{"formula": "TiPd2Co", "sg": "P4/mmm", "xc": "MS2", "volume [Å³ per atom]": 13.7}